Relaxed structures from a DFT study of hexafluoroacetylacetone (enol) adsorbed on bare Ta(110)

They can include metastable forms and reference structures, such as a clean host or a free molecule. Learned potentials proposed many of the starting structures, and made any amorphous part.

A slab (C5F6H2O2Ta64), relaxed in r2SCAN+rVV10 with the first 32 atoms held:
79
Lattice="11.4097 0 0 -3.8032 10.7572 0 0 0 28" pbc="T T F"
Ta 0.951 1.345 5
Ta 3.803 1.345 5
Ta 6.656 1.345 5
Ta 9.508 1.345 5
Ta 0 4.034 5
Ta 2.852 4.034 5
Ta 5.705 4.034 5
Ta 8.557 4.034 5
Ta -0.951 6.723 5
Ta 1.902 6.723 5
Ta 4.754 6.723 5
Ta 7.606 6.723 5
Ta -1.902 9.412 5
Ta 0.951 9.412 5
Ta 3.803 9.412 5
Ta 6.656 9.412 5
Ta 0 0 7.329
Ta 2.852 0 7.329
Ta 5.705 0 7.329
Ta 8.557 0 7.329
Ta -0.951 2.689 7.329
Ta 1.902 2.689 7.329
Ta 4.754 2.689 7.329
Ta 7.606 2.689 7.329
Ta -1.902 5.379 7.329
Ta 0.951 5.379 7.329
Ta 3.803 5.379 7.329
Ta 6.656 5.379 7.329
Ta -2.852 8.068 7.329
Ta 0 8.068 7.329
Ta 2.852 8.068 7.329
Ta 5.705 8.068 7.329
Ta 3.802 1.354 9.638
Ta 6.661 1.355 9.626
Ta 9.52 1.352 9.632
Ta 5.694 4.035 9.633
Ta 8.561 4.029 9.615
Ta 4.747 6.713 9.634
Ta 7.586 6.703 9.612
Ta 0.979 9.429 9.595
Ta 3.822 9.419 9.627
Ta 6.664 9.42 9.647
Ta 0.955 1.333 9.664
Ta -0.007 4.03 9.659
Ta 2.834 4.022 9.653
Ta -0.946 6.725 9.725
Ta 1.897 6.712 9.681
Ta -1.887 9.413 9.726
Ta 1.916 10.754 11.849
Ta 8.549 0.042 11.876
Ta 11.355 0.012 11.915
Ta -0.91 2.638 11.875
Ta 1.958 2.658 11.906
Ta 4.791 2.668 11.891
Ta 7.624 2.714 11.866
Ta 3.828 5.312 11.865
Ta 6.596 5.386 11.881
Ta 8.409 7.979 11.933
Ta 2.949 8.059 11.861
Ta 5.654 8.093 11.881
Ta 0.162 8.221 11.912
Ta 2.875 0.06 11.959
Ta 9.451 5.342 11.977
Ta 0.886 5.374 12.021
O 0.525 6.827 13.485
O -0.883 9.15 13.737
C -0.651 6.097 13.807
C -1.952 6.866 13.79
C -2.115 8.365 13.913
H 8.749 6.376 14.461
H -0.308 9.12 14.526
F -3.179 10.177 14.984
F 0.745 4.662 15.064
C -0.398 5.377 15.113
C -2.79 8.89 15.145
F -1.397 4.536 15.42
F 7.548 8.17 15.477
F -0.271 6.242 16.141
F -1.946 8.893 16.21

A slab (C5F6H2O2Ta64), relaxed in r2SCAN+rVV10 with the first 32 atoms held:
79
Lattice="11.4097 0 0 -3.8032 10.7572 0 0 0 28" pbc="T T F"
Ta 0.951 1.345 5
Ta 3.803 1.345 5
Ta 6.656 1.345 5
Ta 9.508 1.345 5
Ta 0 4.034 5
Ta 2.852 4.034 5
Ta 5.705 4.034 5
Ta 8.557 4.034 5
Ta -0.951 6.723 5
Ta 1.902 6.723 5
Ta 4.754 6.723 5
Ta 7.606 6.723 5
Ta -1.902 9.412 5
Ta 0.951 9.412 5
Ta 3.803 9.412 5
Ta 6.656 9.412 5
Ta 0 0 7.329
Ta 2.852 0 7.329
Ta 5.705 0 7.329
Ta 8.557 0 7.329
Ta -0.951 2.689 7.329
Ta 1.902 2.689 7.329
Ta 4.754 2.689 7.329
Ta 7.606 2.689 7.329
Ta -1.902 5.379 7.329
Ta 0.951 5.379 7.329
Ta 3.803 5.379 7.329
Ta 6.656 5.379 7.329
Ta -2.852 8.068 7.329
Ta 0 8.068 7.329
Ta 2.852 8.068 7.329
Ta 5.705 8.068 7.329
Ta 0.953 1.338 9.619
Ta 6.65 1.332 9.64
Ta 9.502 1.337 9.633
Ta -0.025 4.02 9.62
Ta 8.558 4.024 9.628
Ta -0.942 6.737 9.65
Ta 4.771 6.719 9.617
Ta 7.621 6.734 9.625
Ta -1.894 9.42 9.631
Ta 3.804 9.408 9.644
Ta 6.661 9.425 9.638
Ta 3.811 1.339 9.674
Ta 2.852 4.037 9.738
Ta 5.716 4.017 9.663
Ta 1.919 6.734 9.673
Ta 0.952 9.398 9.672
Ta 5.715 8.034 11.848
Ta 0.015 0.054 11.878
Ta 7.63 2.64 11.877
Ta 10.405 2.699 11.884
Ta 0.812 5.289 11.895
Ta 6.769 5.364 11.86
Ta 9.469 5.419 11.867
Ta -2.872 8.125 11.876
Ta -0.93 10.7 11.884
Ta 1.941 10.743 11.881
Ta 4.772 10.725 11.884
Ta 1.845 2.641 12.02
Ta 4.826 2.647 11.974
Ta 4.007 5.37 11.955
Ta 2.888 8.029 11.962
Ta -0.058 8.094 11.974
O 2.785 6.372 13.362
O 4.072 3.925 13.759
C 1.609 4.261 13.9
C 1.623 5.746 13.867
C 2.756 3.305 13.98
H 0.783 3.915 14.517
F 0.637 7.798 14.483
H 4.483 4.274 14.572
C 1.014 6.543 14.967
F 3.781 1.555 15.213
C 2.867 2.538 15.269
F -0.083 5.979 15.466
F 1.701 2.011 15.64
F 1.848 6.807 15.981
F 3.282 3.368 16.276

The free adsorbate (C5F6H2O2), relaxed in r2SCAN+rVV10:
15
C5F6H2O2
O 2.021 -0.566 -1.02
C 1.102 -0.973 -0.351
C -0.057 -0.219 0.103
C -0.265 1.079 -0.186
O 0.571 1.825 -0.902
C -1.479 1.816 0.341
F -2.416 1.008 0.82
F -2.022 2.56 -0.648
F -1.118 2.672 1.314
C 1.087 -2.456 0.109
F -0.015 -3.079 -0.356
F 2.153 -3.116 -0.315
F 1.048 -2.526 1.455
H -0.801 -0.724 0.701
H 0.19 2.698 -1.064

A slab (C5F6H2O2Ta64), relaxed in rev-vdW-DF2 with the first 32 atoms held:
79
Lattice="11.4314 0 0 -3.8105 10.7776 0 0 0 28.0532" pbc="T T F"
Ta 0.953 1.348 5.01
Ta 3.81 1.348 5.01
Ta 6.669 1.348 5.01
Ta 9.526 1.348 5.01
Ta 0 4.042 5.01
Ta 2.857 4.042 5.01
Ta 5.716 4.042 5.01
Ta 8.573 4.042 5.01
Ta -0.953 6.736 5.01
Ta 1.906 6.736 5.01
Ta 4.763 6.736 5.01
Ta 7.621 6.736 5.01
Ta -1.906 9.43 5.01
Ta 0.953 9.43 5.01
Ta 3.81 9.43 5.01
Ta 6.669 9.43 5.01
Ta 0 0 7.343
Ta 2.857 0 7.343
Ta 5.716 0 7.343
Ta 8.573 0 7.343
Ta -0.953 2.694 7.343
Ta 1.906 2.694 7.343
Ta 4.763 2.694 7.343
Ta 7.621 2.694 7.343
Ta -1.906 5.389 7.343
Ta 0.953 5.389 7.343
Ta 3.81 5.389 7.343
Ta 6.669 5.389 7.343
Ta -2.857 8.083 7.343
Ta 0 8.083 7.343
Ta 2.857 8.083 7.343
Ta 5.716 8.083 7.343
Ta 6.671 1.357 9.646
Ta 8.576 4.039 9.633
Ta 7.604 6.717 9.634
Ta 0.976 9.444 9.621
Ta 3.827 9.436 9.645
Ta 0.958 1.335 9.678
Ta 3.806 1.357 9.658
Ta 9.538 1.353 9.654
Ta -0.007 4.038 9.678
Ta 2.838 4.033 9.676
Ta 5.705 4.044 9.652
Ta -0.947 6.738 9.741
Ta 1.899 6.724 9.696
Ta 4.758 6.727 9.653
Ta -1.891 9.429 9.74
Ta 6.679 9.436 9.667
Ta 8.561 0.036 11.894
Ta 11.378 0.014 11.922
Ta -0.916 2.652 11.892
Ta 1.954 2.664 11.921
Ta 4.796 2.675 11.906
Ta 7.638 2.72 11.882
Ta 3.828 5.334 11.886
Ta 6.614 5.394 11.895
Ta 2.948 8.079 11.87
Ta 5.681 8.102 11.899
Ta 0.151 8.219 11.945
Ta 1.917 10.774 11.871
Ta 2.868 0.055 11.972
Ta 0.895 5.379 12.039
Ta 9.472 5.359 11.995
Ta 8.442 8.005 11.969
O 0.519 6.818 13.533
C -1.961 6.867 13.834
O -0.87 9.155 13.795
C -0.664 6.088 13.852
C -2.108 8.37 13.969
H 8.744 6.373 14.495
H -0.281 9.116 14.587
F 0.717 4.597 15.095
F -3.182 10.186 15.07
C -0.42 5.343 15.153
C -2.79 8.886 15.21
F -1.445 4.512 15.455
F 7.558 8.157 15.535
F -0.27 6.198 16.203
F -1.941 8.872 16.289

A slab (C5F6H2O2Ta64), relaxed in vdW-DF2 with the first 32 atoms held:
79
Lattice="11.7143 0 0 -3.9048 11.0444 0 0 0 28.7476" pbc="T T F"
Ta 0.976 1.381 5.134
Ta 3.905 1.381 5.134
Ta 6.834 1.381 5.134
Ta 9.762 1.381 5.134
Ta 0 4.142 5.134
Ta 2.928 4.142 5.134
Ta 5.857 4.142 5.134
Ta 8.786 4.142 5.134
Ta -0.976 6.902 5.134
Ta 1.953 6.902 5.134
Ta 4.881 6.902 5.134
Ta 7.809 6.902 5.134
Ta -1.953 9.663 5.134
Ta 0.976 9.663 5.134
Ta 3.905 9.663 5.134
Ta 6.834 9.663 5.134
Ta 0 0 7.525
Ta 2.928 0 7.525
Ta 5.857 0 7.525
Ta 8.786 0 7.525
Ta -0.976 2.761 7.525
Ta 1.953 2.761 7.525
Ta 4.881 2.761 7.525
Ta 7.809 2.761 7.525
Ta -1.953 5.523 7.525
Ta 0.976 5.523 7.525
Ta 3.905 5.523 7.525
Ta 6.834 5.523 7.525
Ta -2.928 8.283 7.525
Ta 0 8.283 7.525
Ta 2.928 8.283 7.525
Ta 5.857 8.283 7.525
Ta 0.984 1.367 9.914
Ta 3.903 1.392 9.895
Ta 6.837 1.39 9.888
Ta 9.775 1.385 9.891
Ta -0.01 4.136 9.91
Ta 2.907 4.134 9.91
Ta 5.845 4.144 9.889
Ta 8.785 4.137 9.866
Ta 1.944 6.891 9.936
Ta 4.875 6.893 9.893
Ta 7.793 6.88 9.868
Ta 1.002 9.68 9.856
Ta 3.925 9.672 9.882
Ta 6.848 9.666 9.904
Ta -0.972 6.906 9.998
Ta -1.934 9.659 9.995
Ta 8.774 0.043 12.183
Ta 11.655 0.01 12.198
Ta -0.929 2.715 12.177
Ta 2.008 2.734 12.208
Ta 4.923 2.744 12.193
Ta 7.835 2.799 12.172
Ta 3.909 5.462 12.175
Ta 6.772 5.532 12.182
Ta 3.031 8.279 12.155
Ta 5.831 8.312 12.19
Ta 0.187 8.436 12.25
Ta 1.96 11.029 12.165
Ta 2.946 0.073 12.254
Ta 0.936 5.49 12.314
Ta 9.69 5.473 12.294
Ta 8.638 8.179 12.277
O 0.46 6.942 13.825
C -0.735 6.224 14.212
C -2.029 7.004 14.211
O -0.921 9.314 14.159
C -2.19 8.512 14.331
H 8.962 6.511 14.857
H -0.349 9.259 14.957
F 0.692 4.714 15.434
F -3.241 10.362 15.449
C -0.447 5.494 15.515
C -2.869 9.034 15.574
F -1.482 4.667 15.878
F 7.723 8.319 15.886
F -0.24 6.365 16.569
F -2.032 8.991 16.687
